Computed values

1. CaY3Zr2N6 (C2/m), (100) slab, thickness t = 14.2 Å: HSE12s computed energy band gap 0.0 eV
2. Rh3In (I4/mmm), (100) slab, thickness t = 3.9 Å: HSE06 (remark: doubtful: it includes the strain energy of another functional's geometry) surface energy 1.9 J m-2
3. Li3NbO4 (Pmn2_1): PBEsol length of lattice vector a 6.532 Å, cell length b 5.629 Å, c lattice constant 4.833 Å, density 3.322 g/cc, average nearest-neighbor distance ⟨dNN⟩ 1.891 Å, mean interatomic distance between niobium and its 4 nearest neighbouring atoms 1.854 Å
4. Hf3Zr2CN4 (I4mm): PBEsol length of lattice vector a 3.214 Å, c lattice constant 22.75 Å, density 11.11 g/cc, average nearest-neighbor distance ⟨dNN⟩ 2.249 Å, shortest interatomic contact 2.234 Å
5. HgTeCl (P-1), sheet, 1L: r2SCAN+D3(BJ) average electron effective mass 0.39 mₑ
6. SrAgSi (I-4m2), N_i^0, relative to the pure elements, supercell of 30 atoms: HSE06 (remark: doubtful: it includes the strain energy of another functional's geometry) E_f -0.9 eV
7. MgAg3Ga3, (10-11) film, film thickness ~13 Å, plane indexed on the ordered lattice, Li replacing the outermost Ag atoms: PBEsol work function φ 3.5 eV
8. Ca3Ag2 (P4/mbm), (100) slab, thickness t = 8.0 Å: HSE12s+SOC work function φ 2.9 eV
9. Be4CdZn3Te8 (P3m1), neutral Be vacancy (site 1 of 4), 48-atom cell, from the pure elements: SevenNet-l3i5 (machine-learned potential) E_f 1.2 eV
10. Pd4AuIn (C2/m), (100) slab, thickness t = 4.2 Å: vdW-DF-C09 work function φ 4.6 eV
11. ordered Zr0.5Ti0.5PtSi (R3m): PBEsol θD from the mean sound velocity 352.7 K
12. LaY4Se5 (R-3m), (11-20) slab, thickness t = 6.1 Å: r2SCAN average nearest-neighbor distance ⟨dNN⟩ 2.826 Å, slab thickness d between the centres of the outermost atoms 4.316 Å, shortest interatomic contact 2.736 Å
13. delafossite AgInO2 (R-3m), Hg_In, 1 in every 7 substituted: r2SCAN largest atomic spin magnetic moment 0.060 Bohr magnetons
14. Pd6CuBi (P4/mmm), Pd_Bi^0, supercell size: 32 atoms: r2SCAN-L electronic DOS in a window of about ±0.4 eV centered on the Fermi energy 0.975 states/eV per atom
15. NiAuIn4 (P4/mmm), (101) slab, thickness t = 3.7 Å: HSE06 computed energy band gap 0.0 eV
16. Pb3CdSeTe3 (Pmmm), Zn_Cd, 1 in every 4 substituted: HSE06 computed HOMO-LUMO gap 0.169 eV
17. Ag2NiGaF8 (Cmmm), (010) surface, 11.1 Å film: r2SCAN+rVV10 (remark: doubtful: it includes the strain energy of another functional's geometry) surface energy 0.3 J m-2
18. CaTaAs2 (R-3m), La_Ca, 1 in every 7 substituted: r2SCAN (remark: doubtful) c lattice constant 20.35 Å
19. Cd6SSe4Te (Cm), neutral H interstitial, 36-atom cell, from the pure elements: PBEsol E_f 1.4 eV
20. L12 Fe3Ga (Pm-3m): LAK electronic DOS in a window of about ±0.4 eV centered on the Fermi energy 0.504 states/eV per atom, spin polarisation near the Fermi level -39.31 %, largest atomic spin magnetic moment 2.683 Bohr magnetons [measured: Fe3Ga (Fm-3m): ordered moment = 2.18 μB (for Fe, 298 K, site D)]
21. Ti2Sn3SSe9 (Cm), sheet, 1 layer: LDA electronic DOS in a window of about ±0.2 eV centered on the Fermi energy 0.200 states/eV per atom
22. NaIn2I3 (Immm): r2SCAN average electron effective mass 0.40 mₑ
23. Al4PAs2Sb (I-4): HSE06 computed energy band gap 1.7 eV
24. Ni3Ti-type TiPt3, La_Ti (site 2 of 2), 1 in every 8 substituted: r2SCAN electronic DOS in a window of about ±0.4 eV centered on the Fermi energy 0.444 states/eV per atom
25. WPd2 (Immm), (100) surface, 4.1 Å film: PBEsol (remark: doubtful) electronic DOS in a window of about ±0.2 eV centered on the Fermi energy 1.127 states/eV per atom
26. K2CdSbH (P2_1/m), (100) slab, thickness t = 7.1 Å: LAK (remark: doubtful: it includes the strain energy of another functional's geometry) surface energy 0.2 J m-2
27. La5PdCu2 (Fmmm): r2SCAN electronic DOS in a window of about ±0.4 eV centered on the Fermi energy 1.145 states/eV per atom
28. Ti3TaSn2 (P-3m1), (10-10) slab, thickness t = 12.1 Å: PBEsol surface energy 1.9 J m-2
29. ScRuAl5 (P4/mmm), Au_Ru, 1 in every 4 substituted: LDA (remark: doubtful: it includes the strain energy of another functional's geometry) substitution energy E_sub 0.6 eV
30. MgYPd, (001) film, about 13 Å thick (on the ordered crystal's own axes), with Lu for the outermost Y: r2SCAN electronic DOS in a window of about ±0.2 eV centered on the Fermi energy 0.662 states/eV per atom
31. HfSnS4, P_S (next to 1 Hf and 2 Sn) in a sheet, P doping level: 12.5%: LDA (remark: doubtful) ionization energy 6.5 eV
32. HfNbN2 (P-6m2), C_N (next to 3 Hf and 3 Nb), 1 in every 24 substituted: HSE06 electronic DOS in a window of about ±0.4 eV centered on the Fermi energy 0.222 states/eV per atom